Simulation summary

Compound; System; Theory; Remark; Average tail tilt angle from the surface normal [deg]
bare (-111) surface of the monoclinic polymorph of ZrO2; ordered monolayer of the carboxylic acid C12H22O2 (R-COOH → RCOO* + H*, R = undec-10-enyl, H* on a surface anion), areal density 4.51 nm⁻², 2-molecule supercell; rev-vdW-DF2; "this kind of calculation missed its lab check; such tilts were far too large"; 43